Within HSE06@PBE, a two-dimensional crystal of ordered GaSe0.5S0.5 (remark: doubtful) is found to have an ionization potential (IP) of 6.44 eV.

Within DFT (LDA), VMoS2TeSe (space group No. 156) (2 + 2 superlattice) is found to have a calculated E_g of 0.00 eV.

PbGeSn2S2Se2 (space group No. 123) (3 + 3 superlattice) was studied in DFT-PBE, where its formation energy equals -0.36 eV/atom.

Within optB86b-vdW, a sheet of MoTe2 (two layers, turned 180°, Te over Te) is found to have an E_vac − E_CBM of 3.96 eV.

A two-dimensional crystal of BiSbTe3 was studied in r2SCAN+D4 (remark: doubtful), where its ionization potential (IP) equals 5.20 eV.

Within DFT-HSE06, a two-dimensional crystal of MoSTe (remark: doubtful) is found to have an E_vac − E_CBM of 4.65 eV.

Within DFT-PBE, NiCoIr2Ru4 (space group No. 123) (1 + 1 superlattice) is found to have a calculated E_g of 0.00 eV.

Within DFT (LDA), a two-dimensional crystal of ZrAsBr (remark: doubtful: it includes the strain energy of another functional's geometry) is found to have a formation energy of -1.02 eV/atom.

Ta2CuLiO6 (space group No. 148) (2 + 2 superlattice) was studied in DFT-PBEsol, where its hole effective mass m_h* harmonically averaged over directions equals 2.306 m_0, its Hill shear modulus equals 74.07 GPa, its Hill-averaged Young's modulus equals 196.9 GPa, its Poisson's ratio (Voigt–Reuss–Hill average) equals 0.329, its longitudinal sound speed in the polycrystalline material equals 5.972 km/s and its polycrystalline shear wave velocity equals 3.012 km/s.

NbTaSrLi2O7 (space group No. 107) (1 + 1 superlattice) was studied in AM05, where its hole effective mass m_h* harmonically averaged over directions equals 1.562 m_0.

Within DFT (LDA), a two-dimensional crystal of WSSe (two layers, parallel, S over Se) is found to have a bilayer binding energy of 0.081 J/m2.

Within DFT-PBE, NiCuPt4Fe2 (space group No. 123) (1 + 1 superlattice) (remark: not the ground state) is found to have a density ρ of 15.15 g/cc, an average nearest-neighbor distance ⟨d_NN⟩ of 2.665 angstrom, a lattice parameter a of 5.523 angstrom, a cell parameter along the c axis of 3.644 angstrom, a mean bond length at the Ni site for 12-fold coordination of 2.693 angstrom and a mean bond length at the Cu site for 12-fold coordination of 2.709 angstrom.

MgCsBr3 (space group No. 194) was studied in DFT-PBEsol, where its formation energy equals -1.82 eV/atom.

Within PBE+D3(BJ), a two-dimensional crystal of Sb2SSeTe (two layers, turned 180°, Te over Sb) is found to have a calculated minimum direct band gap of 0.459 eV.

Cd2Zn2S3Te (space group Pmm2) was studied in DFT-PBE, where its atomic volume equals 25.2 A^3/atom.

Within DFT (LDA), a two-dimensional crystal of TiSSe (two layers, turned 180°, Se over S) (remark: doubtful) is found to have a workfunction of 5.72 eV.

Sn2Ge2SSeTe2 (space group Pm) (2 + 2 superlattice) was studied in rev-vdW-DF2, where its atomic volume equals 27.4 A^3/atom.

Within HSEsol, a sheet of CdF2 is found to have an E_vac − E_CBM of 4.59 eV.

Within PBE+D3(BJ), a sheet of InScSTe2 (two layers, parallel, S over Te) is found to have a lattice parameter a of 4.038 angstrom, an average nearest-neighbor distance ⟨d_NN⟩ of 2.750 angstrom, a thickness between the outermost atoms of 16.77 angstrom and a center-to-center interlayer distance of 10.20 angstrom.

ordered MoTe0.5S0.5Se (space group No. 160) (1 + 1 superlattice) was studied in GW (G0W0@PBE), where its calculated E_g equals 0.78 eV.

Within DFT-r2SCAN, InAlPBi (space group No. 156) is found to have a calculated E_g of 0.00 eV.

A sheet of InTe (two layers, parallel, Te over a hollow) was studied in PBE+D3(BJ), where its bilayer binding energy equals 0.304 J/m2.

ordered HgSe0.5Te0.5 (space group No. 156) was studied in MACE-MPA-0 (machine-learned potential), where its formation energy equals -0.19 eV/atom.

Within PBE+D3(BJ), a two-dimensional crystal of WS2 is found to have an E_vac − E_CBM of 3.76 eV.